According to r2SCAN meta-GGA, RbP3O8(021) (Pc) (remark: perhaps lowered by a distortion) has a surface energy of 0.6 J/m^2.

According to HSE06 hybrid DFT, BiLa3O6 (R-3) has an ε∞ of 4.22, a lowest Γ-point optical vibrational wavenumber of -41 cm⁻¹ and an ω_max(Γ) with LO–TO splitting of 544 cm⁻¹.

According to r2SCAN meta-GGA, Y16C28O (P1) (nonmagnetic calculation) has a volume of 14 Å³/atom.

At the r²SCAN+U+rVV10 level, Mn3V2O8 (Cmce) (remark: the magnetic order is undecided) shows a magnetic moment per atom of 0.4 μB per atom.

According to r²SCAN+rVV10, GaAl3Sb4 (P-43m) has a mass per unit volume of 4.56 g/cc, a signed distance to the hull of all other phases (positive above) of 2 meV per atom and a cohesive energy per atom of 3.41 eV atom⁻¹.

At the r2SCAN meta-GGA level, rubidium rhodizonate (RbC3O3) (C2/m) shows a calculated band-gap energy of 1.1 eV.

According to r2SCAN meta-GGA, In2Eu4N(101) (I41/amd) has an E_vac − EF of 2.5 eV.

According to r²SCAN+rVV10, cinnabar (mercuric sulfide) (P3221) has a magnetic moment per atom of 0.0 μB per atom.